Simulation summary

r2SCAN+rVV10 predicts that orthorhombic Tb3P2S (Immm, #71) has a ΔEf of -2.12 eV/atom.
r2SCAN+U gives monoclinic Li2Mn3Si3O10 (C2/c, #15) a ΔEf of -2.66 eV/atom.
r2SCAN+rVV10 predicts that orthorhombic Rb2MgO2 (Ibam, #72) has a ΔEf of -1.88 eV/atom.
r2SCAN+U gives Cu20O8(AsO4)7(SO4) (P1) a ΔEf of -1.08 eV/atom.